DFT results

When YMg4Ca5(101) surface (No. 123) (11.4 Å film) is calculated with PBEsol, the density of states within about 0.2 eV of the Fermi level is 1.228 states/eV per atom. When Sc3Sn (Pm-3m) is calculated with r2SCAN, the density of states within about 0.2 eV of the Fermi level is 1.964 states/eV per atom and the mean Fermi velocity is 2.045 10⁵ m/s. When SnTa2Se4 (No. 44) is calculated with PBEsol, the density of states within about 0.2 eV of the Fermi level is 0.316 states/eV per atom, the shear modulus (Hill average) is 34.38 GPa, the Young's modulus (Hill average) is 85.62 GPa, the Poisson's ratio (Hill average) is 0.245, the longitudinal speed of sound in a polycrystal is 3.509 km/s and the transverse speed of sound in a polycrystal is 2.039 km/s. When CuPtBa2 (No. 160) is calculated with r2SCAN, the density of states within about 0.2 eV of the Fermi level is 0.833 states/eV per atom. We ran r2SCAN on a thin (001)-oriented layer of PtScMg (about 8 Å thick (on the ordered crystal's own axes), with Ti for the outermost Sc) and found that its density of states within about 0.2 eV of the Fermi level is 0.840 states/eV per atom. When the (010) surface of orthorhombic MnNiGe (Pnma) (3.6 Å film) is calculated with N12, the density of states within about 0.2 eV of the Fermi level is 0.663 states/eV per atom, the spin polarisation near the Fermi level is -39.54 % and the largest spin moment on one atom is 3.630 μB. We ran r2SCAN+rVV10 on Co4Rh3 (No. 166) and found that its density of states within about 0.2 eV of the Fermi level is 0.995 states/eV per atom, its spin polarisation near the Fermi level is -63.53 % and its largest spin moment on one atom is 2.150 μB. We ran r2SCAN+D3(BJ) on the (110) surface of ZrPdIn2 (P4/mmm) (6.8 Å film) (remark: doubtful) and found that its density of states within about 0.2 eV of the Fermi level is 0.697 states/eV per atom. When Ni5Sc4Sr (No. 123) is calculated with r2SCAN, the density of states within about 0.2 eV of the Fermi level is 0.614 states/eV per atom. When Cr6ScGe6(10-11) surface (No. 191) (3.8 Å film) is calculated with r2SCAN+rVV10 (remark: doubtful: the cells may be in different spin or electronic states, so their differences needn't come from the stated change), the density of states within about 0.2 eV of the Fermi level is 0.479 states/eV per atom. When AgPdCaSi2(100) surface (No. 119) (8.4 Å film) is calculated with HSE06 (remark: doubtful), the density of states within about 0.2 eV of the Fermi level is 0.369 states/eV per atom. When W5Ta3 (No. 123) is calculated with r2SCAN, the density of states within about 0.2 eV of the Fermi level is 0.440 states/eV per atom. We ran LDA on Sn4Cu2Ni(0001) surface (No. 166) (8.8 Å film) and found that its density of states within about 0.2 eV of the Fermi level is 0.675 states/eV per atom. When a thin (110)-oriented layer of Fe2MnGe (about 8 Å thick, with Co for the outermost Fe) is calculated with PBEsol, the density of states within about 0.2 eV of the Fermi level is 0.946 states/eV per atom, the spin polarisation near the Fermi level is -26.93 % and the largest spin moment on one atom is 3.144 μB. We ran r2SCAN+D3(BJ) on a freestanding sheet of ReW2S4Se2 (No. 8) (2 layers) and found that its density of states within about 0.2 eV of the Fermi level is 0.485 states/eV per atom. We ran r2SCAN on Fe5Ge(11-20) surface (No. 164) (6.0 Å film) and found that its density of states within about 0.2 eV of the Fermi level is 0.618 states/eV per atom, its spin polarisation near the Fermi level is -35.48 % and its largest spin moment on one atom is 2.958 μB.